Sr2RuFeO6 (C2/m, no. 12) (-0.5% axial strain in the [100] direction) was studied in HSE06, where its magnetic moment per atom equals 0.80 μB/atom. LaY2Co4Pb2 (C2/m) was studied in SevenNet-l3i5 (machine-learned potential), where its V/N equals 20.7 Å3/atom. Within PET-OMat-S (machine-learned potential), Cd2HgSe2Te (Cm, no. 8) is found to have a formation energy of -0.43 eV/atom. Within PBE0, RbTaI6 (C2/m, no. 12) is found to have a theoretical minimum direct band gap of 2.497 eV. Within HSE06, Fr2SnH6 (P-3m1, no. 164) is found to have a calculated density of 5.417 g cm⁻³, an average nearest-neighbor distance ⟨dNN⟩ of 2.161 Å, a lattice parameter a of 6.266 Å, a c of 5.146 Å and a ⟨d⟩ from the Sn site to its 6 NNs of 1.873 Å. Within SG4, molybdenum diphosphide (Cmc2_1, no. 36) (-0.8% (001) biaxial strain) is found to have an electronic DOS in a window of about ±0.2 eV centered on the Fermi energy of 0.160 states/eV per atom, an E_strain of 2.351 meV atom⁻¹ and an average in-plane stress (tensile positive) of -3.229 GPa. MgLa2HfO6 (R3) (on the lattice of MgY2HfO6) was studied in DD-r2SCANH, where its theoretical minimum direct band gap equals 7.231 eV and its median of the optical transition energies equals 11.41 eV. LiHg2TlO4 (I-42m, no. 121) was studied in SevenNet-0+D3(BJ) (machine-learned potential) (remark: without LO-TO splitting), where its highest phonon wavenumber at q = 0 (without LO–TO splitting) equals 450 cm⁻¹. Within rVV10, C4Cl6 (C2/m) (remark: doubtful) is found to have a CBM effective mass of 1.50 m_e. Mg4IrPtAl2 (P-6m2, no. 187) (at p = 2 GPa) was studied in optB88-vdW, where its electronic DOS in a window of about ±0.2 eV centered on the Fermi energy equals 0.439 states/eV per atom. Mn3GaVSe8 (R3m, no. 160) (-0.5% (0001) biaxial strain) was studied in MACE-MPA-0 (machine-learned potential), where its E_strain equals 0.301 meV atom⁻¹ and its average in-plane stress (tensile positive) equals -0.453 GPa. Within HSE06, SnWSe4 (P2/m, no. 10) (remark: doubtful: it includes the strain energy of another functional's geometry) is found to have a formation energy of -0.26 eV/atom.